Simulation summary

compound & space group & case & theory & remark & result \\
\hline
zinc monoxide & - & Zn-site As, net charge +1 per defect, number density 1 x 10^20/cm^3, scattering by free charge carriers excluded & r²SCAN + T-matrix and Boltzmann transport & this method missed its lab check on dopants that give free carriers; the longest shear waves are probably too slow & mean inverse phonon lifetime at 0.5 THz from the defect mass difference alone 0.00027 ns⁻¹; mean inverse phonon lifetime at 1 THz from the defect mass difference alone 0.0041 ns⁻¹ \\
the gas-phase dissociative ionization e⁻ + SnMe3(OSiH3) → SnMe2(OSiH3) + CH3⁺ + 2 e⁻ & - & - & ωB97M-V//ωB97X-D3(BJ) & not checked against measurements & minimum energy thermochemically required for the reaction at 0 K 12.70 eV \\
gaseous WOCl4(OMe2) & - & name: tetrachloro(dimethyl ether)oxotungsten & binary-encounter-Bethe (BEB) theory on Hartree-Fock orbitals with an ωB97M-V threshold & not checked against measurements; Hartree-Fock's electronic state may differ from DFT's & total electron impact ionisation cross-section at 100 eV 22.9 Å²; total electron impact ionisation cross-section at 200 eV 18.4 Å²; total electron impact ionisation cross-section at 500 eV 11.0 Å²; total electron impact ionisation cross-section at 1000 eV 6.67 Å² \\
amorphous oxide with a metal composition of In:Ga:Zn = 2:1:2 & - & O atom (bonded to 1 In and 2 Zn at 1.90 to 2.10 Å), defect-free, melt-quenched sample 4 & LAK on r²SCAN geometries & such values missed their lab check; a learned potential made the glass & NQCC C_Q for ¹⁷O 3.84 MHz \\
elementary step CO_ads → C$_{ads}$ + O_ads at the Al-terminated RuAl(100) surface & - & - & r²SCAN+rVV10//rev-vdW-DF2 & the same calculation in rev-vdW-DF2 missed its lab check & activation energy from the adsorbed reactant 0.87 eV; energy of the activated complex relative to the reactant in the gas phase 0.01 eV \\
CH$_{2}$CH(ads) → CH$_{2}$C(ads) + H(ads) on Si-terminated NiSi$_{2}$(111) & - & - & r²SCAN+rVV10//rev-vdW-DF2 & the same calculation in rev-vdW-DF2 missed its lab check & activation energy from the adsorbed reactant 1.56 eV \\
C-doped Σ5 (001) twist grain boundary in fcc Ir & - & site of lowest segregation energy, one solute atom per 0.74 nm² & DFT (r2SCAN) & - & shortest C-Ir distance from the solute 2.00 Å; Bader charge of the C solute -0.59 e; Voronoi volume V$_{V}$ of solute C 9.4 Å³ \\
P_Si in IrSi(011) (Si termination, depth 4.5 Å) & - & unit cell with b < a < c & RPBE on rescaled rev-vdW-DF2 geometries & the same calculation in rev-vdW-DF2 missed its lab check on pure metals & ΔE for host + PH$_{3}$(g) → host with P in place of one Si + 3/2 H$_{2}$(g) + Si(s) 0.49 eV \\
H⁻ production by DEA to gas-phase TiH$_{2}$F$_{2}$ with TiHF$_{2}$ as the neutral fragment & - & - & ωB97M-V//ωB97X-D3(BJ) & not checked against measurements & minimum energy thermochemically required for the reaction at 0 K 1.57 eV \\
an isolated pair of neutral K and Sr atoms & - & lowest electronic state found, spin-unrestricted & scalar-relativistic r²SCAN & - & number of unpaired electrons (n$_{α}$ − n$_{β}$) at r = 2.2 Å 1; number of unpaired electrons (n$_{α}$ − n$_{β}$) at r = 2.4 Å 1; number of unpaired electrons (n$_{α}$ − n$_{β}$) at r = 2.6 Å 1; number of unpaired electrons (n$_{α}$ − n$_{β}$) at r = 2.8 Å 1; number of unpaired electrons (n$_{α}$ − n$_{β}$) at r = 3 Å 1; number of unpaired electrons (n$_{α}$ − n$_{β}$) at r = 3.25 Å 1 \\
H elimination from cyclo[CH$_{2}$CHCHCHCH$_{2}$CHCHCH]* to give cyclo[CH$_{2}$CHCHCHCHCHCHCH]* + H* on the Si-terminated (011) face of PtSi (b < a < c) & - & - & harmonic transition-state theory on optB88-vdW//rev-vdW-DF2 & the same calculation in rev-vdW-DF2 missed its lab check on barriers & base-10 logarithm of the forward reaction rate constant in s⁻¹ at 200 °C 5.1; base-10 logarithm of the forward reaction rate constant in s⁻¹ at 300 °C 6.5; base-10 logarithm of the forward reaction rate constant in s⁻¹ at 400 °C 7.4; log10 of the backward rate constant in site⁻¹ s⁻¹ at 300 °C and unit coverages 7.1 \\
bare Ru(0001) & - & reaction Zr(NMe2)4 → C8H23N4Zr* + H* (by C-H scission; Zr(NMe2)4 = tetrakis(dimethylamido)zirconium), 1.01 nm² cell & r²SCAN+rVV10 & crowded by its periodic images & transition-state Bader charge of the reacting Ru atom 0.04 e; transition-state Bader charge of the reacting C atom 0.23 e; transition-state Bader charge of the reacting H atom -0.04 e \\
α-cristobalite SiO2(101) with 4.9 single silanols per nm² & - & ordered monolayer of the aminosilane C15H36N2Si (O-H* + R-SiMe2(NMe2) → O-SiMe2R* + HNMe2, R = 11-aminoundecyl), 2.45 molecules per nm², 2 per cell & r²SCAN+rVV10 on rev-vdW-DF2 geometries & not checked against measurements & ΔE$_{rxn}$ per molecule (vs uncoated surface + gas, negative if favourable) -1.63 eV \\
B-Ta2O5 & C2/c & As on Ta's site & hybrid DFT (HSE06) & a charge may not be stable & ZPL (e⁻ capture at q = +1) 3.88 eV; d$_{FC}$ (electron capture, initial charge state +1) 1.64 eV; mean phonon energy ħω for electron capture at q = +1 54 meV; lower limit of the Huang-Rhys parameter for electron capture at q = +1 30.3; classical nonradiative multiphonon (NMP) barrier for electron capture in charge state +1 0.76 eV; PL peak position for radiative electron capture by the +1 charge state 2.24 eV \\
amorphous Al2O3 with 7.2 OH per nm² & - & reaction O-H* + AlMe2(OiPr) → O-AlMe2* + iPrOH (AlMe2(OiPr) = isopropoxodimethylaluminium) at a full inhibitor layer of aniline (bound by aniline + OH* → C6H6N* + H2O; 4.5 per nm²), 1.11 nm² cell, gas at 10 Pa & transition-state theory on rev-vdW-DF2//r²SCAN+rVV10 & not checked against measurements; a higher saddle may lie on the way; one patch of a glass that a learned potential made; the slab has a lower form; with estimated vibrations & log10 of the rate constant from the adsorbed state in s⁻¹ at 250 °C -19.0 \\
single Ge_Al defect in the first atomic layer of Al$_{3}$Sc(111) (Al/Sc termination) & - & - & rev-vdW-DF2 & - & height of the germanium atom over the uppermost atoms of the pristine surface -0.02 Å; off-centre displacement of the germanium atom 0.02 Å; d$_{min}$(Ge–Sc) 2.84 Å; d$_{min}$(Ge–Al) 2.90 Å; partial charge on Ge from Bader analysis -1.04 e; maximum relaxation distance of any host atom 0.07 Å \\
atomic Cl adsorbed on Mo(110), with half a layer of O in threefold hollows (2×1) & - & θ = 0.89 nm⁻² & rev-vdW-DF2 & - & d$_{min}$(Cl_ads-Mo_surf) 2.47 Å \\
interstitial O in amorphous In-Ga-Zn oxide (In:Ga:Zn = 2:3:1) & - & at a site where it rests at charge 0 as a peroxide ion, with O bonded to In at 2.10 Å, In at 2.13 Å, and O bonded to Ga at 1.91 Å, In at 2.33 Å & HISS & a learned potential made the glass; not checked against measurements, and a related check on crystals missed; one site in one model & (0/2−) thermodynamic transition level below the conduction band edge 1.35 eV; (0/2−) thermodynamic transition level above the valence band edge 2.36 eV \\
isolated neutral B–Hg atom pair & - & lowest-lying state found, rV(r)/(Z_1Z_2) in atomic units & scalar-relativistic r²SCAN & not checked against measurements & Coulomb screening factor for atoms 0.2 Å apart 0.221; Coulomb screening factor for atoms 0.25 Å apart 0.170; Coulomb screening factor for atoms 0.3 Å apart 0.135; Coulomb screening factor for atoms 0.35 Å apart 0.107; Coulomb screening factor for atoms 0.4 Å apart 0.0854; Coulomb screening factor for atoms 0.45 Å apart 0.0692 \\
single Pb atom on defective monolayer h-BN (divacancy, free-standing) & - & - & rev-vdW-DF2 on r²SCAN+rVV10 geometries & not checked against measurements; leaving the opening costs more & penetration barrier through the sheet from the landing site 2.52 eV \\
beta-trisilicon tetranitride & - & Ta in an interstitial position, charge -2, spin 1/2, about C1 symmetry, nucleus: Si with 4 N at 1.80 to 1.95 Å and 1 Ta at 2.46 Å, 2.46 Å from the atom with the most spin & r²SCAN on HSE06 geometries & a lower, rearranged state exists & local spin population from Voronoi analysis 0.009 electrons \\
a Ga dangling bond (backed by two As and one O) near the interface of Al2O3 on cation-terminated In0.5Ga0.5As(001) & - & 0.5 Å into the In0.5Ga0.5As from interface 2, the lower cation-terminated (001) face of In0.5Ga0.5As against Al2O3, total charge 0, reaction: Ga-H + HF → Ga-F + H2 & DFT (r2SCAN) & one path at one site in one model; only H's modes are counted, with one too many at the saddle; not checked against measurements & ΔZPE of the forward barrier for H -0.050 eV; ZPE(TS) − ZPE(initial state), D isotope -0.035 eV; zero-point shift of the backward barrier, protium 0.041 eV; zero-point energy correction to the reverse barrier for deuterium 0.029 eV; zero-point energy contribution to ΔE of reaction, with hydrogen -0.091 eV; zero-point energy correction to the reaction energy, with deuterium -0.064 eV \\
amorphous InGaZnO4 with 6.9 OH per nm² & - & reaction HfCl4 → HfCl3* + Cl* at a full inhibitor layer of butanethiol (bound by BuSH + OH* → C4H9S* + H2O; 5.2 per nm²), less one molecule per cell,, 1.16 nm² cell & optB88-vdW//r²SCAN+rVV10 & not checked against measurements; from a constrained structure, not a true saddle; one patch of a glass that a learned potential made; the slab has a lower form; the top may be a constrained point on the way into the layer & TS energy relative to separated reactants -0.45 eV; transition-state destabilization by the inhibitor (positive if raised), inhibited minus uninhibited surface at their respective best sites 1.24 eV \\
gaseous RhCl2Br & - & name: bromodichlororhodium & CCSD(T)//ωB97X-D3(BJ) & not checked against measurements; a ground state's spin is unsure & vertical ionization energy 9.77 eV; adiabatic ionization potential 9.71 eV; adiabatic electron affinity (AEA) 4.11 eV \\
Ge–S bond in gas-phase GeS & - & - & ωB97M-V//ωB97X-D3(BJ) & not checked against measurements; an atom's spin-orbit lowering may be too small & energy required to break the bond at T = 0 K 5.57 eV \\
gold & Fm$\bar{3}$m, #225 & Ru_Au at the unstable stacking fault along the 1/6[11$\bar{2}$] slip path on (111) & DFT (r2SCAN) & - & m_Ru at the fault-plane nearest site 1.89 Bohr magnetons; magnetic moment of Ru far from the fault 1.83 Bohr magnetons \\
gas-phase dissociation AlCl(OiPr) → Al(OiPr) + Cl & - & - & r²SCAN-D4//ωB97X-D3(BJ) & not checked against measurements & energy required to break the bond at T = 0 K 3.28 eV \\
alpha-calcium difluoride & - & Ca-site La, lowest formation energy configuration for each q & hybrid DFT (HSE06) & not checked against measurements & relaxation volume in charge state 0 12.9 Å³ \\
reaction Cu(acac)2* → Cu(acac)* + acac* on Al-terminated θ-CuAl2(001) precovered with 3.8 CH3 per nm² & - & 1.83 nm² cell, acac: acetylacetonate & RPBE//rev-vdW-DF2 & the barrier may be far too high, as the path may not begin at the reactant's lowest pose; the surface itself rearranges; the layer rearranges into a higher form than its reference, and a lower one may exist; the search may have missed a lower arrangement of the layer; an earlier saddle may be higher; the clean surface's value is doubtful; it binds differently on the clean surface & difference in gas-referenced transition-state energy between the covered and clean surfaces (covered − clean) 1.27 eV \\
reaction CN* → C* + N* on Si-terminated hexagonal MoSi2(10-11) & - & - & harmonic transition-state theory on rev-vdW-DF2 & this method missed its lab check on barriers; a much lower path may exist & log10 of the backward rate constant in site⁻¹ s⁻¹ at 300 °C and unit coverages -4.3 \\
CH3CH2CH2CH2 adsorbed on Ru/Si-terminated CsCl-type RuSi(110) & - & - & rev-vdW-DF2 & this method missed its lab check & reaction energy of formation from gaseous CH$_{4}$ and gaseous H$_{2}$ 2.24 eV \\
amorphous ZrO2 on amorphous Al2O3 & - & O atom (bonded to 3 Al at 1.73 to 1.90 Å; 2.2 Å from the defect's centre; 2.0 Å into the amorphous Al2O3 from the interface) at interstitial H (charge -1; 2.0 Å into the amorphous Al2O3 from the interface) in a stack & r²SCAN ΔSCF on HSE06 geometries & atoms' shifts narrowly missed their lab check; one small model of the interface; includes a wider rearrangement of the stack; includes this model's interface dipole & E$_{B}$ − ⟨E$_{B}$⟩ for O 1s (average taken inside the amorphous ZrO$_{2}$ without the defect) 0.52 eV \\